First-principles data

crystal; symmetry; case; experimental value; method; remark; result
Cu2RuO5; C2/c; -; -; r2SCAN; -; "largest atomic moment 0.81 μB; magnetisation 0.03 T; size of the spin polarisation at Fermi level 50 %"
Fe3Ga2Ge; P6/mmm; -; -; r2SCAN; the magnetic order is undecided; "largest atomic moment 2.16 μB; magnetisation 0.77 T; size of the spin polarisation at Fermi level 6 %; lead of parallel spins over the best other order 0.0 meV per magnetic atom"
As2Te3; P6_3; -; As2Te3 (monoclinic, C2/m): density = 6.25 g/cm³; r2SCAN+D4; -; "density 5.10 g/cm³; energy above competing phases 61 meV/atom"
Th3SeS2; Immm; -; -; r2SCAN; -; bulk modulus 117 GPa
Ba2NbMoO6; Fm-3m; -; -; r2SCAN; -; formation energy -2.93 eV per atom
PrZn3WN5; P2_1; -; -; r2SCAN; -; "density 7.24 g/cm³; energy above competing phases 52 meV/atom"
Mn7OsIr2Ga2; P-4m2; -; -; r2SCAN; -; volume 13.8 Å³ per atom
Mn2SiO6; Pbcn; -; -; HSE06; -; formation energy -1.96 eV per atom
Y2TiN2; Cmm2; -; -; r2SCAN; -; "largest atomic moment 0.16 μB; magnetisation 0.00 T; size of the spin polarisation at Fermi level 0.00 %"
Y2CuHfO6; P21/c; -; -; r2SCAN; -; formation energy -3.21 eV per atom
Cu2MgO4; Fd-3m; -; -; r2SCAN; -; bulk modulus 172 GPa
Cu2CoSe3; Cc; -; -; r2SCAN+rVV10; -; "largest atomic moment 2.03 μB; magnetisation 0.00 T; size of the spin polarisation at Fermi level 0.00 %; lead of parallel spins over the best other order -17 meV per magnetic atom"
Ca3TiO5; C2/m; no spin; -; r2SCAN; -; volume 13.7 Å³ per atom
HfZr8Os3B12; Pmm2; -; -; r2SCAN; -; formation energy -0.91 eV per atom
Zr3VB8; P6/mmm; -; -; r2SCAN; -; "shear modulus 238 GPa; Young's modulus 543 GPa"
AuScO; P-1; -; -; r2SCAN; -; "density 9.68 g/cm³; energy above competing phases 103 meV/atom; cohesive energy 5.78 eV/atom; states at Fermi level 0.18 per eV per atom"